1. AlHfIr2Sr (I-4m2, #119): DFT-HSE06 (remark: doubtful: it includes the strain energy of another functional's geometry) E_form -0.78 eV atom⁻¹
2. Fe2Gd (Fd-3m, #227): rVV10+U (remark: not the ground state) magnetization M 3.45 μB per atom; vs measured: saturation moment per atom = 1.12 μB (C15)
3. InNb6Ta (Pm-3, #200): SOGGA11 computed energy band gap 0.00 eV
4. ScAuAg (I4mm): r2SCAN+SOC density of states within about 0.2 eV of the Fermi energy 0.349 states/eV per atom, average band velocity magnitude at E_F 5.626 10⁵ m/s
5. La2NiRh3 (R-3m, #166): DFT-PBEsol (remark: without LO-TO splitting) highest Γ-point phonon frequency 256 cm^-1
6. Ti3Cu2Al (P4/mmm): rSCAN computed energy band gap 0.00 eV
7. As2Na2Th (P-3m1, #164): LC-ωPBE elastic constant C33 70.34 GPa, elastic constant C44 31.25 GPa, Voigt-Reuss-Hill Poisson ratio ν_VRH 0.234, v_L (polycrystal) 4.183 km s⁻¹, v_t (polycrystal) 2.466 km s⁻¹, θ_D^el 275.4 K
8. MgO8S2Sr (R-3, #148), ε_biax = -1.5% in the (0001) plane: DFT-HSE06 (remark: without LO-TO splitting) highest Γ-point phonon frequency 1207 cm^-1
9. AlN5Sc2Y2 (R3m, #160), under uniaxial strain of -1% in the [1-100] direction: DFT-HSE06 (remark: without LO-TO splitting) highest Γ-point phonon frequency 691 cm^-1
10. ordered In0.4Al0.6As0.4Sb0.6 (R3m, #160): DFT-PBEsol (remark: without LO-TO splitting) highest Γ-point phonon frequency 347 cm^-1
11. As3In4N (P3m1, #156), at a pressure of 1.5 GPa: DFT (LDA) computed energy band gap 0.00 eV
12. NbRuPtPd (Pmmm): SCAN density of states within about 0.2 eV of the Fermi energy 0.665 states/eV per atom, average band velocity magnitude at E_F 3.576 10⁵ m/s